Calculated properties

Formula & Symmetry & Case & Method & Remark & Result \\
\hline
t-HfO$_{2}$ & - & Ba substitutional on Hf & HSE06 & the carriers may be the host's own; the host's gap may be too narrow & transition level above valence band (0/-2) 1.75 eV; transition level below conduction band (0/-2) 4.59 eV \\
zircon-type HfSiO$_{4}$ & - & Re substitutional on Hf & G0W0 from r2SCAN + r2SCAN relaxation energies & spin-orbit coupling matters here, and is left out; less sure for a partly filled d or f shell; the host's gap may be too narrow; not converged with the cell's size; not checked against measurements & transition level above valence band (+3/+2) 1.17 eV \\
tetragonal GeO$_{2}$ & - & Os substitutional on Ge, minimum-energy configuration at every charge state & DD-r2SCAN & the spin is unsure; not checked against measurements & transition level above valence band (+2/+1) 0.96 eV; pressure coefficient of the transition level's height above the valence band (+2/+1) 4 meV/GPa; pressure coefficient of the transition level's depth below the conduction band (+2/+1) 49 meV/GPa \\
stibnite Sb2S3 & Pnma & Nb on Sb's site, on the 4c site with 5 S neighbours at a mean 2.70 Å & G0W0 from r2SCAN + r2SCAN+rVV10 relaxation energies & less sure for a partly filled d or f shell; not converged with the cell's size; not checked against measurements & transition level above valence band (+2/+1) 1.20 eV \\
GaAl$_{3}$P$_{4}$ & P$\bar{4}$3m, cubic & W substitutional on Al, ordered alloy & DD-RSH-CAM & spin-orbit coupling matters here, and is left out; less sure for a partly filled d or f shell & transition level above valence band (+1/0) 1.56 eV; transition level below conduction band (+1/0) 0.90 eV; transition level above valence band (0/-1) 2.23 eV; transition level below conduction band (0/-1) 0.23 eV \\
rutile TiO$_{2}$ & - & Mo substitutional on Ti, net spin moment: 2 μB for charge 0, 3 μB for charge -1, metastable defect configuration for charge 0 & HISS & depends on the cell's size; this method missed its lab check & transition level above valence band (0/-1) 3.24 eV; transition level below conduction band (0/-1) 0.91 eV \\
molybdenum interstitial in amorphous As$_{2}$Se$_{3}$ & - & average of the lowest-energy sites of the cells & PBEsol on r2SCAN geometries & not checked against measurements; a learned potential made the glass; the guest binds to a flaw of the glass in some cells & transition level above valence band (+2/+1) 0.36 eV; transition level above valence band (+1/0) 0.57 eV \\
an extra Sc atom in hydrogenated amorphous silicon nitride (SiN:H) with 20% H & - & mean over cells' lowest sites & r2SCAN & not checked against measurements; the glass is a bond-switching model; the guest binds to a flaw of the glass in some cells & transition level above valence band (+3/+1) 0.75 eV; transition level above valence band (+1/0) 3.01 eV \\